At the LDA on r2SCAN+rVV10 geometries level, a shorted FeCAP made of (111)-oriented Pca21 HfO2 and Ru(0001) electrodes (6 cation planes thick, hcp Ru strained to fit the film, abrupt single-domain model, polarization counted from cubic fluorite, with 1/2 O removed and 1/2 F added for each outermost cation at its top interface, polarized away from the top interface) (remark: not checked against measurements; includes any change in the interface's reconstruction) shows an energy change from the stoichiometric interface (relative to O2 and F2 at 0 K, uncorrected) of 0.11 eV per O replaced.
According to LDA on r2SCAN+rVV10 geometries, a shorted FeCAP made of (111)-oriented Pca21 ZrO2 and Ru(0001) electrodes (6 cation planes thick, hcp Ru strained to fit the film, abrupt single-domain model, polarization counted from cubic fluorite, with 1/2 O removed and 1/2 F added for each outermost cation at its top interface, polarized away from the top interface) (remark: not checked against measurements; includes any change in the interface's reconstruction) has an energy change from the stoichiometric interface (relative to O2 and F2 at 0 K, uncorrected) of 0.06 eV per O replaced.
At the r2SCAN+rVV10 level, the short-circuited CoSi2/o-Hf0.5Zr0.5O2/CoSi2 heterostructure (polar Pca2_1 phase, Si-terminated electrodes, all layers (001)-oriented) (8 cation planes thick, ordered alloy, fluorite-type CoSi2 strained to fit the film, abrupt single-domain model, polarization counted from cubic fluorite, with 1/2 O removed and 1/2 N added for each outermost cation at its top interface, polarized toward the top interface) (remark: not checked against measurements; the electrode is strained by up to 5.1%; includes any change in the interface's reconstruction) shows an energy change from the stoichiometric interface (relative to O2 and N2 at 0 K, uncorrected) of 3.32 eV per O replaced.
According to PBEsol on r2SCAN+rVV10 geometries, the short-circuited Rh/o-Hf0.5Zr0.5O2/Rh heterostructure (polar Pca2_1 phase, all layers (111)-oriented) (6 cation planes thick, ordered alloy, fcc Rh strained to fit the film, abrupt single-domain model, polarization counted from cubic fluorite, with 1/2 O removed and 1/2 F added for each outermost cation at its top interface, polarized toward the top interface) (remark: not checked against measurements; includes any change in the interface's reconstruction) has an energy change from the stoichiometric interface (relative to O2 and F2 at 0 K, uncorrected) of -0.26 eV per O replaced.